Crystal, Symmetry, Method, Mean atomic volume [Å^3/atom]
wurtzite Si0.5Ge0.5, P6_3mc, PBEsol, 21.2